Simulation summary

At the HSE06 level, the KMg2Cd2As3(11-20) surface (space group R-3m) (11.0 Å thick) shows an electron affinity (EA) of 3.4 eV.